Simulation summary

With optB88-vdW, we obtain for rhombohedral AlMoO₂ in No. 166 (at 16 GPa) a density of states within about 0.2 eV of the Fermi level of 0.240 states/eV per atom and a mean Fermi velocity of 6.832 10⁵ m/s.